SrBaF₂ (R-3m, No. 166), biaxially strained by -1.5% in the (0001) plane
functional: DFT-HSE06
electronic density of states near the Fermi level (within about 0.2 eV): 0.189 states/eV per atom
avg. Fermi velocity v_F: 2.873 10⁵ m/s
strain energy E_s: 2.858 meV per atom
mean in-plane stress σ_∥ (positive = tensile): -1.076 GPa